Simulation summary

Crystal  Theory  Remark  Result
W<sub>0.75</sub>Mo<sub>0.25</sub>S<sub>2</sub>/PtTe<sub>2</sub> heterobilayer  r²SCAN+rVV10  -  interface binding energy 15.9 meV/Å²; van der Waals gap 3.58 angstrom; interfacial dipole step ΔV 0.0746 eV
Cd<sub>0.9375</sub>Zn<sub>0.0625</sub>Se/Hg<sub>0.375</sub>Zn<sub>0.1875</sub>Cd<sub>0.3125</sub>Mg<sub>0.125</sub>Se interface grown on InP(001)  HSE06 + spin-orbit coupling  -  conduction band offset (Hg0.375Zn0.1875Cd0.3125Mg0.125Se relative to Cd0.9375Zn0.0625Se) -0.234 eV; valence band offset (Cd0.9375Zn0.0625Se relative to Hg0.375Zn0.1875Cd0.3125Mg0.125Se) -0.138 eV; computed band gap E<sub>g</sub> of Cd0.9375Zn0.0625Se 1.36 eV; computed band gap E<sub>g</sub> of Hg<sub>0.375</sub>Zn<sub>0.1875</sub>Cd<sub>0.3125</sub>Mg<sub>0.125</sub>Se 0.983 eV
orthorhombic InOF(011)/tetragonal SnO<sub>2</sub>(110)  r²SCAN+rVV10  -  interface separation energy 1.48 J/m2; minimum interfacial distance 1.98 angstrom; interface dipole barrier -0.575 eV
α-V<sub>3</sub>S(110)/tetragonal CuAl<sub>2</sub>(110)  r²SCAN+rVV10  -  interface separation energy 2.25 J/m2; minimum interfacial distance 2.53 angstrom; work function difference (V<sub>3</sub>S minus CuAl<sub>2</sub>) -0.409 eV
Al<sub>0.375</sub>In<sub>0.625</sub>As/Cd<sub>0.6875</sub>Hg<sub>0.3125</sub>S interface grown on InP(110)  HSE06 + spin-orbit coupling  this method failed a lab check: barrier for electrons  conduction band offset (Cd0.6875Hg0.3125S relative to Al0.375In0.625As) -0.613 eV
orthorhombic PtO<sub>2</sub>(010)/orthorhombic CaSnO<sub>3</sub>(100) interface  r²SCAN+rVV10 with HSE06 band edges  -  valence band offset (PtO<sub>2</sub> relative to CaSnO<sub>3</sub>) 1.63 eV; conduction band offset (PtO<sub>2</sub> relative to CaSnO<sub>3</sub>) -0.466 eV
Fm-3m Na2S(110) on F-43m InSb(110)  r²SCAN+rVV10  -  interface separation energy 0.809 J/m2; minimum interfacial distance 2.67 angstrom; interface dipole barrier -1.57 eV
orthorhombic YF<sub>3</sub>(111)/rhombohedral TlBiS<sub>2</sub>(10-11) interface  r²SCAN+rVV10 with HSE06 band edges  -  valence band offset (YF<sub>3</sub> relative to TlBiS<sub>2</sub>) -5.71 eV; conduction band offset (YF<sub>3</sub> relative to TlBiS<sub>2</sub>) 4.21 eV